DFT results

4H-silicon carbide, defect pair of a Cl-on-C substitution and a C antisite on the Si site, 4H polytype, charge +2, spin 1/2, on the hexagonal site of Si and the quasi-cubic site of C, about Cs symmetry, nucleus: Si with 4 C at 1.87 to 1.91 Å, 2.61 Å from the atom with the most spin, mean of 2 alike / r²SCAN on HSE06 geometries (remark: the isotropic part lacks core polarization) / A_iso(²⁹Si): -58.8 MHz / silicon-29 dipolar hyperfine coupling constant (A∥ − A_iso)/2: -3.58 MHz